First-principles data

[r²SCAN] monoclinic Ti₂Pd₃Au₄ (C2/m): unscreened plasma frequency = 2.98 eV, root-mean-square Fermi velocity = 3.66 ×10⁵ m/s, ρ0λ product = 22.0 ×10⁻¹⁶ Ω m², smallest principal plasma frequency = 2.51 eV, ħω_p (max) = 3.43 eV, product of bulk resistivity and mean free path (ρ0λ) along the optimal axis = 17.3 ×10⁻¹⁶ Ω m²
[HSE] monoclinic Na₂LiIrO₄ (P2/m): calculated bandgap = 2.1 eV
[r²SCAN] TaIrSi (Pnma): Bader volume averaged over Ta sites = 13.4 Å³, Bader volume averaged over Ir sites = 19.8 Å³, Bader volume averaged over Si sites = 10.8 Å³
[r²SCAN] Sr2NiSn8 (P4/mmm): density of states at the Fermi energy including spin-orbit interaction = 0.40 per eV per atom
[r2SCAN+rVV10 shifted to the HSE06 gap] CsSr2YBr8 (P2/m): optical absorption edge at 1 μm⁻¹ (direct transitions only) = 5.25 eV, calculated absorption onset energy minus bandgap = 0.47 eV, optical absorption edge at 10 μm⁻¹ (direct transitions only) = 5.62 eV, α at 589 nm (direct transitions only) = 0.00 per μm, maximum theoretical PV efficiency for a 0.5-micrometer-thick absorber (direct absorption only) = 0.0 %
[HSE] monoclinic Rb₅TlCl₆ (C2/m): calculated minimum vertical gap between the valence and conduction bands = 5.56 eV, calculated SOC-corrected band gap = 5.18 eV, calculated direct gap Eg,dir with spin-orbit coupling included = 5.18 eV
[r2SCAN+rVV10] triclinic C₂₆H₁₆N₈O₄ (P1̄): DOS effective mass md* of the conduction band = 4.3 m_e, electron effective density of states (Nc) at 300 K = 2.2e+20 per cm³, splitting between the lowest and second-lowest conduction bands = 0.28 eV, mh* = 4.0 m_e, hole density-of-states effective mass = 5.7 m_e, effective density of states for holes at T = 300 K = 3.4e+20 per cm³
[r2SCAN+U+rVV10] triclinic CrSb₂F₁₂ (P1̄): mh* (∥ layers) = 16 m_e, hole density-of-states effective mass = 15 m_e, effective density of states for holes at T = 300 K = 1.5e+21 per cm³, energy offset ΔE to the next same-spin valence band = 1.04 eV
[r²SCAN] rhombohedral BaSr₂ (R3̄m): unscreened plasma frequency = 1.69 eV, root-mean-square Fermi velocity = 2.96 ×10⁵ m/s, ρ0λ product = 56.7 ×10⁻¹⁶ Ω m², smallest principal plasma frequency = 1.67 eV, ħω_p (max) = 1.71 eV, product of bulk resistivity and mean free path (ρ0λ) along the optimal axis = 53.3 ×10⁻¹⁶ Ω m²
[r2SCAN+U] monoclinic Na₄CoO₃ (Cc): elastic stiffness constant C46 = 3.7 GPa
[r2SCAN+U] monoclinic ScMoO₂ (C2/c): avg. Bader charge (Sc) = 2.09 e, avg. Bader charge (Mo) = 0.68 e, avg. Bader charge (O) = -1.39 e
[r2SCAN+U] monoclinic Ca₂MnO₃(PO₄) (Cm): elastic stiffness constant C11 = 104 GPa, elastic stiffness constant C12 = 46.6 GPa, elastic stiffness constant C13 = 60.0 GPa, elastic stiffness constant C22 = 119 GPa, elastic stiffness constant C23 = 72.2 GPa, elastic stiffness constant C33 = 121 GPa
[r²SCAN] KAg(NO3)4 (P21/c): ΔE_hull = 0.0 meV atom⁻¹, energy of cohesion = 3.63 eV/atom, volumetric mass density = 2.53 g/cm^3
[r2SCAN+U] monoclinic Cs₂NpB₂O₇ (C2/c): E_f = -2.7 eV/atom
[r²SCAN] orthorhombic SrZn₂Al (Pnma): interband part of Im ε(ω) at a photon energy of 0.5 eV = 59, interband part of Im ε(ω) at a photon energy of 0.75 eV = 33, interband part of Im ε(ω) at a photon energy of 1 eV = 25, interband part of Im ε(ω) at a photon energy of 1.25 eV = 22, interband part of Im ε(ω) at a photon energy of 1.5 eV = 20, interband part of Im ε(ω) at a photon energy of 2 eV = 21
[r²SCAN] orthorhombic ScIr₆Ga₅ (Cmmm): electric field gradient (EFG) Vzz at scandium nuclei = 0.09 ×10²¹ V/m², Sc-site field-gradient asymmetry parameter = 0.87, size of the Sc NMR quadrupolar coupling CQ = 0.495 MHz, highest-frequency Sc NQR line = 0.097 MHz